{"formula": "pristine (0001) facet of Co", "case": "ordered monolayer of the phosphonic acid C11H25O3P (R-PO(OH)2 → RPO3H* + ½ H2, R = undecyl), coverage 4.76 molecules nm⁻², 1 per surface cell", "xc": "r2SCAN+rVV10 on rev-vdW-DF2 geometries", "remark": "not checked against measurements", "reaction energy per molecule (from the uncoated surface and the gas, negative if favourable) [eV]": -2.70, "work function of the uncoated surface [eV]": 5.12}